HSE06-D3(BJ)//r2SCAN+rVV10 with a ωB97M-V cluster correction predicts that the reaction O-SiMe2Cl* + H2O → O-SiMe2(OH)* + HCl (co-reactant's ligand exchange; following O-H* + SiMe2Cl2 → O-SiMe2Cl* + HCl; the grafted Si is bonded to one O of the surface) on a-SiO2 surface with an areal OH density of 4.1 × 10¹⁴ cm⁻² (A_cell = 1.45 nm²) (remark: r2SCAN+rVV10 missed its lab check on barriers; one patch of a glass that a learned potential made) has a barrier height ΔE‡ referenced to the adsorbed reactant state of 0.96 eV, a TS energy relative to isolated reactants of 0.48 eV and a reverse barrier height measured from the adsorbed product state of 0.89 eV.